First-principles data

1. hexagonal InRuLaH<sub>2</sub> (#194), (20-23)-oriented surface: r²SCAN (remark: perhaps lowered by a distortion) γ<sub>surf</sub> 1.0 J/m²
2. rhombohedral Mo<sub>8</sub>OsMg<sub>23</sub>O<sub>48</sub> (#146): HSE ΔH<sub>f</sub> -2.4 eV/atom
3. hexagonal IrLiAsP (#186): r²SCAN ΔH<sub>f</sub> -0.5 eV/atom
4. monoclinic TaS<sub>3</sub> (#11): r2SCAN+rVV10, harmonic lowest zone-centre optical mode frequency calculated with r2SCAN (negative if imaginary) 65 cm^-1, maximum Γ-point phonon frequency ω<sub>max</sub> (r²SCAN, no non-analytic term correction) 398 cm^-1, lowest r2SCAN vibrational frequency among modes that double the unit cell (negative for an imaginary mode) 18 cm^-1, frequency of the leading phonon instability in r²SCAN (negative, 0 if no mode is unstable) 0 cm^-1, highest r2SCAN phonon frequency 399 cm^-1, mode-averaged phonon frequency ω<sub>avg</sub> from the r2SCAN meta-GGA 241 cm^-1
5. rhombohedral Sm<sub>18</sub>Si<sub>4</sub>As<sub>17</sub> (#166): r²SCAN crystal density 6.85 g cm⁻³, signed distance to the hull of all other phases (positive above) 32 meV/atom, electronic DOS g(E<sub>F</sub>) 0.11 per eV per atom
6. triclinic Ga<sub>16</sub>Co<sub>7</sub>Sc (#1): r²SCAN mean atomic volume 15 A^3/atom
7. tetragonal CeCmO<sub>4</sub> (#123): r²SCAN mean surface energy of the equilibrium morphology 0.85 J/m², percentage of total facet area from the dominant form in the equilibrium morphology 100 %, flatness of the equilibrium crystal shape 1, elongation of the equilibrium crystal habit 1, sphericity of the Wulff shape 0.85, energy of formation for a particle 5 nanometres in size -3.264 eV/atom
8. hexagonal Sn<sub>2</sub>Ti<sub>5</sub>B<sub>8</sub> (#187): r²SCAN magnetic moment per atom 0.0 μ_B/atom
9. hexagonal Zr<sub>5</sub>As<sub>3</sub>O (#193): GGA-PBEsol magnetic moment per atom 0.0 μ_B/atom
10. trigonal Al<sub>2</sub>Ru<sub>3</sub>Ti (#164), (11-20)-oriented surface: r²SCAN (remark: on (11−20), with the saddle 0.34 eV below the gas) N<sub>2</sub> dissociation barrier starting from the gas-phase molecule at the r2SCAN level 0.00 eV
11. orthorhombic GaNbTi<sub>3</sub>Ge<sub>7</sub> (#25): r²SCAN ΔH<sub>f</sub> -0.4 eV/atom
12. monoclinic SmLiS<sub>2</sub> (#12): r2SCAN+rVV10 (remark: 4f moments left out) magnetic moment per atom 0.0 μ_B/atom
13. hexagonal Zr<sub>15</sub>N<sub>16</sub> (#187): r²SCAN magnetic moment per atom 0.0 μ_B/atom
14. In3GaSb4 (P-43m): r2SCAN+rVV10 bulk modulus B 48 GPa
15. tetragonal NbCoBa<sub>2</sub>O<sub>6</sub> (#139): r²SCAN ΔH<sub>f</sub> -2.7 eV/atom
16. LiAg3Ta4O12 (Pm): r²SCAN ΔH<sub>f</sub> -2.4 eV/atom
17. KSc2B2O2 (R-3m): r2SCAN+rVV10 ΔH<sub>f</sub> -2.1 eV/atom
18. ZnK₂Se₂ (Ibam, orthorhombic), neutral Zn vacancy: r²SCAN total magnetic moment change ΔM upon vacancy formation 0.00 μ_B
19. monoclinic AlAgCu (#10), (001)-oriented surface: r²SCAN work function Φ 4.5 eV
20. Sr2CuO3 (Immm): r2SCAN+U bulk modulus B 108 GPa
21. Li2MgC3 (P-4n2): DD-RSH-CAM calculated bandgap energy 2.6 eV
22. cubic BeMn<sub>16</sub>Nb<sub>15</sub> (#225), (110)-oriented surface, spin-paired calculation: r²SCAN γ<sub>surf</sub> 2.9 J/m²
23. hexagonal WMnN<sub>2</sub> (#194): r²SCAN calculated minimum direct energy gap 0.95 eV
24. tetragonal Th<sub>2</sub>Ba<sub>2</sub>LiONF<sub>8</sub> (#119): r2SCAN+rVV10 shear modulus G 58 GPa, E 147 GPa